Calculated properties

## Pt diffusion along the coincidence interface of Cu(111) with Si-terminated 3C-SiC(111), matched at 13:9 surface cells, rotated by 13.9°, SiC strained by -1.4% and -1.4%
RPBE results
remark: the same calculation in r2SCAN missed its lab check; an idealized interface
relative stability of substitutional Pt (energy above the lowest-energy Pt state there): 0.00 eV
energy of the Pt_Cu–v_Cu pair above the most favourable Pt configuration there: 0.91 eV